compound	case	theory	remark	log₁₀ of the equilibrium fractional surface coverage of the undissociated molecule at 250 °C, reactions excluded
a-Si<sub>3</sub>N<sub>4</sub> surface bearing 4.3 NH<sub>2</sub> groups and 4.3 NH groups per nm²	HfCl4 adsorbed on a full inhibitor layer of methanesulfonic acid (bound by MeSO3H + NH2* → CH3SO3* + NH3; 3.4 per nm²), 1.16 nm² cell, gas at 10 Pa	transition-state theory on r2SCAN+rVV10	not checked against measurements; one patch of a glass that a learned potential made; the slab has a lower form; with estimated vibrations	-0.2